According to DFT (PBEsol), C3Si2 (R3m) (+1.5% biaxial strain in the (0001) plane) has a unit-cell parameter a of 3.036 Å, a unit cell dimension c of 37.40 Å, a crystal density of 3.078 g cm⁻³, an average nearest-neighbour interatomic distance of 1.746 Å, a d_min(C–first shell) of 1.529 Å and a longest C–neighbour distance in the first coordination sphere of 1.887 Å.
According to DFT-LDA, Au3Cu (Pm-3m) (-1% uniaxial strain along [001]) has an average v_F of 8.238 10⁵ m/s, an elastic strain energy of 0.323 meV/atom and a tension-positive uniaxial stress of -0.681 GPa.
Measurements on As (R-3m) find a bulk modulus of 63.1 GPa (298 K). According to PBE+D3(BJ), body-centered cubic arsenic has a bulk modulus of 91 GPa.
According to MACE-MPA-0+D3(BJ) (machine-learned potential), 1T-HfSe2 (P-3m1) (-4.5% biaxial strain in the (0001) plane, other dimensions held) has an elastic strain energy of 44.03 meV/atom and a mean in-plane normal stress in the tension-positive convention of -7.433 GPa.
When Ba0.5Sr0.5TiO3 (alloy, Pm-3m) is measured, the optical gap is 3.2 eV (film, spin-coated at 8000 rpm on Si, annealed at 850 C, Tauc plot from reflectance). According to DFT (PBEsol), BST50 (P4/mmm) has a calculated electronic band gap of 1.7 eV.
According to DFT (PBEsol), Cd2STe (R3m) (on the lattice of Hg2STe) has an average nearest-neighbour interatomic distance of 2.616 Å and an average of the 4 shortest interatomic distances from the Cd site of 2.695 Å.
According to DFT (PBEsol), CoNi2Si6 (Immm) (+2% uniaxial strain along [010]) has a volume per atom of 13 Å³ per atom.
According to DFT (PBE), Ni2Si2Y (I4/mmm) (on the lattice of YPd2Si2) has an electronic density of states near the Fermi level (within about 0.2 eV) of 0.697 states/eV per atom.